Calculated properties

Formula, Symmetry, Case, Method, Result
TiN, Fm-3m, "ordered alloy with Cu on 1 of 8 Ti sites, neutral Ti7CuN8 cell of symmetry R3m", RPBE, mean lattice parameter ⟨a⟩ (host-cell basis) 4.287 Å; average cell angle ⟨α⟩ in the parent-cell basis 90.07 degrees; average angle β of the host's unit cell 90.07 degrees; mean cell angle γ of the host's cell 89.93 degrees
W, Im-3m, "ordered alloy with Ge on 1 of 16 W sites, neutral W15Ge cell of symmetry Pm-3m", PBEsol, mean lattice parameter ⟨a⟩ (host-cell basis) 3.147 Å